{"compound": "*H2O2 → *OOH + *H on CO*-precovered Rh(111), 9.9 CO* nm⁻²", "system": "supercell area of 1.01 nm²", "method": "harmonic transition-state theory on optB88-vdW//rev-vdW-DF2", "remark": "the same calculation in rev-vdW-DF2 missed its lab check on clean surfaces' barriers", "log10(kf/s⁻¹) at 200 °C": 3.4, "log10(kf/s⁻¹) at 300 °C": 5.0, "log10(kf/s⁻¹) at 400 °C": 6.2, "log10 of the reactive sticking coefficient at 300 °C, neglecting site blocking by the layer": -5.7}
{"compound": "m-ZrO2", "system": "pair made of a missing O atom and substitutional Ga on the Zr site (v_O–Ga_Zr), charge +2, spin 1/2, on the O site with 3 Zr at a mean 2.09 Å, about C1 symmetry, nucleus: O with 1 Ga at 1.92 Å and 2 Zr at 2.07 to 2.20 Å, 2.57 Å from the atom with the most spin", "method": "HSE06", "isotropic ¹⁷O hyperfine constant A_iso [MHz]": -16.1, "¹⁷O dipolar hyperfine coupling T (A∥ = a_iso + 2T) [MHz]": -12.0, "¹⁷O quadrupole coupling constant [MHz]": -3.40, "EFG asymmetry parameter η": 0.47, "Voronoi spin population of the atom [electrons]": 0.068, "integrated s spin density inside the atomic PAW sphere [electrons]": 0.003}
{"compound": "bare Ni(111)", "system": "ordered monolayer of the amine C8H19N (R-NH2 → RNH2*, R = octyl)", "method": "optB88-vdW on rev-vdW-DF2 geometries", "remark": "this kind of calculation missed its lab check; at one density or more, not every molecule is bonded to the surface", "most stable coverage by energy per molecule (among 3.85, 4.81 and 5.5) [molecules/nm²]": 3.85}
{"compound": "diffusion of the pair of substitutional W and a vacancy on Al sites along the Σ5 (310)[001] symmetric tilt grain boundary in CsCl-type IrAl", "method": "RPBE", "remark": "not checked against measurements", "activation energy for migration along [1-30] [eV]": 4.81}
{"compound": "the aqueous cleavage of the Si-O bond of SiF3-OHf(OH)3 (a cluster model of a silicate of Hf) by water (helped by H3PO4)", "system": "3 further explicit waters, etchant at 1 mol/L, associative path", "method": "B3LYP-D4/C-PCM", "remark": "this method missed its lab check; the metal has fewer neighbors than in many solids, so may react far more easily than its film; the metal may hold too few waters; forms with a further bridge, which can be much lower, were left out", "ΔG(lower → upper point) at T = 25 °C using the barrier-determining pair from ωB97M-V [kJ mol⁻¹]": 61.2}
{"compound": "HfO2", "space_group": "Pca21", "system": "C on O's site, on the O site with 4 Hf neighbours at a mean 2.18 Å, net spin 0 μB at charge +6 and 1 μB at charge +5, in a metastable form at charge +5", "method": "HISS", "remark": "it has rearranged away from the named sites; one charge is never the lowest (negative U); an unsure charge correction; a lower structure may be missing", "ΔQ in the one-dimensional configuration coordinate diagram (+6/+5) [amu^½ Å]": 3.04, "maximum ionic displacement between the +6 and +5 charge states [angstrom]": 0.28}
{"compound": "β-Si3N4", "space_group": "P63/m", "system": "interstitial H next to interstitial H, net spin 0 μB at charge +2 and 1 μB at charge +1", "method": "HSE06 + one-dimensional multiphonon theory", "remark": "one charge is never the lowest (negative U); the pair isn't bound at some charges; one vibration describes it poorly; such values missed their lab check badly, and real capture can be far faster", "direct NMP hole capture cross section, 300 K, charge state +1 [cm²]": 2.7e-20, "direct NMP hole capture cross section, 150 K, charge state +1 [cm²]": 1.7e-21, "direct NMP hole capture cross section, 450 K, charge state +1 [cm²]": 1e-19, "nonradiative hole capture coefficient at 300 K, direct multiphonon emission, for a centre initially in charge state +1 [cm³/s]": 3.1e-13, "thermal activation energy of σp near 300 K, hole capture by the defect in charge state +1 [eV]": 0.09}
{"compound": "rutile SnO2", "space_group": "P4_2/mnm", "system": "substitutional Tc on the Sn site (Tc_Sn), M_tot = 1 μ_B at q = +2, M_tot = 2 μ_B at q = +1", "method": "r²SCAN", "remark": "such values missed their lab check", "energy released on relaxing charge state +2 from the equilibrium geometry of charge state +1 to its own [eV]": 0.65, "dimensionless Huang–Rhys coupling constant S for the defect relaxing in charge state +2 from its charge +1 geometry": 12, "energy of the effective phonon mode at charge +2, 1D configuration coordinate for the +2/+1 transition [meV]": 46, "energy released on relaxing charge state +1 from the equilibrium geometry of charge state +2 to its own [eV]": 0.67, "dimensionless Huang–Rhys coupling constant S for the defect relaxing in charge state +1 from its charge +2 geometry": 12, "energy of the effective phonon mode at charge +1, 1D configuration coordinate for the +2/+1 transition [meV]": 47}
{"compound": "beta-Ga2O3", "system": "pair made of a missing Ga atom and substitutional Ca on the Ga site (v_Ga–Ca_Ga), 4-fold O-coordinated Ga site (mean distance 1.84 Å) and 4-fold O-coordinated Ga site (mean distance 1.84 Å), total magnetic moment 3 μB for q = +3 and 4 μB for q = +2", "method": "DD-r2SCAN", "remark": "it has rearranged away from the named sites; the same atoms are lower as another defect; the spin is unsure; one charge is never the lowest (negative U)", "E(+2/+3) - E_VBM [eV]": 0.93, "E_CBM - E(+2/+3) [eV]": 4.61}
{"compound": "W-doped Cu(111)/bilayer graphene coincidence interface", "system": "one solute atom per 0.66 nm², matched at 12:13 surface cells, rotated by 16.1°, graphene strained by -1.5% and -1.5%", "method": "r2SCAN+rVV10", "remark": "the same calculation in r2SCAN missed its lab check; an idealized interface, with no sites tried inside the graphene", "solute-induced change in the work of separation per solute atom in the Rice-Wang model, solute on the Cu side after fracture (negative = embrittling) [eV]": 0.00, "change in work of separation per unit area (solute on the Cu fracture surface) [J/m2]": 0.00}
{"compound": "anatase TiO2", "system": "pair made of an interstitial H atom and substitutional Mg on the Ti site (H_i–Mg_Ti), charge 0, spin 1/2, about Cs symmetry, nucleus: Ti with 6 O at 1.84 to 2.06 Å, 2.06 Å from the atom with the most spin, the lower in isotropic coupling's size of 2 such", "method": "r2SCAN on HSE06 geometries", "remark": "this charge is never the stable one; in a test radical the isotropic part was over 25% off the all-electron value", "isotropic part of the ⁴⁷Ti hyperfine tensor [MHz]": 5.01, "axial component of the ⁴⁷Ti hyperfine tensor, (A∥ − a_iso)/2 [MHz]": -0.23}
{"compound": "Si0.5Ge0.5(100)-(2×1) slab whose dimer atoms each carry one Cl", "system": "N atom (in C8H24HfN4; bonded to 2 C and Hf, and to Si of the surface) of reacted Hf(NMe2)4 (turned into C8H24ClHfN4 (with Cl from the slab, on Si)), adsorption density 0.82 nm⁻²", "method": "r2SCAN on r2SCAN+rVV10 geometries", "remark": "one random arrangement of the alloy; other products may be lower", "ground-state QTAIM charge of N [e]": -1.50, "atoms-in-molecules (AIM) charge on N with the core vacancy present and its charge counted [e]": -1.32, "adsorbate's uptake of Bader electrons in response to core ionisation (overstates the charge transfer)": 0.24}